First-principles data

When ScNbN (P4/nmm) is calculated with r2SCAN, the bulk modulus B_0 is 183 GPa.
We ran r2SCAN on Ni₆GaO₈ (Fm3̄m) and found that its bulk modulus B_0 is 191 GPa.
When Bi2NiMn2O8 (C2/m) is calculated with r2SCAN+U+rVV10, the bulk modulus B_0 is 144 GPa.
When MgGaAlTe₂Se₂ (C2) is calculated with r2SCAN+rVV10, the bulk modulus B_0 is 36 GPa.
When Se₃S (C2) is calculated with r2SCAN+rVV10, the bulk modulus B_0 is 20 GPa.
When MgCdZn₂S₄ (P4̄m2) is calculated with r2SCAN, the bulk modulus B_0 is 69 GPa.
When K3Li5Bi2 (P-3m1) is calculated with PBEsol, the bulk modulus B_0 is 10 GPa.
When TaCo₅ (Pmmn) is calculated with r2SCAN, the bulk modulus B_0 is 207 GPa.
We ran r2SCAN on LuHfO₃Br (P2₁/c) and found that its bulk modulus B_0 is 48 GPa.
We ran r2SCAN on Na₅Ta₁₂N₂₀ (C2/m) and found that its bulk modulus B_0 is 145 GPa.
We ran r2SCAN on Ca6Cd2As2S5 (R-3m) and found that its bulk modulus B_0 is 58 GPa.
When PbHfO₄ (P2₁2₁2) is calculated with r2SCAN, the bulk modulus B_0 is 139 GPa.